When the reaction BH3* + Cl* → BH2* + HCl* on Ir(111) precovered with 7.8 Cl per nm² (1.03 nm² cell) is calculated with rev-vdW-DF2 (remark: the layer rearranges into a higher form than its reference, and a lower one may exist; the search may have missed a lower arrangement of the layer; further bonds break past the saddle), the B-H distance in the transition state (breaking bond) is 1.95 Å, the H-Cl distance in the transition state (forming bond) is 1.44 Å, the magnitude of the transition state's imaginary frequency (rigid slab) is 407 cm-1, the net Bader charge on the adsorbate in the transition state is 0.31 e and the zero-point correction to the forward barrier is -0.08 eV.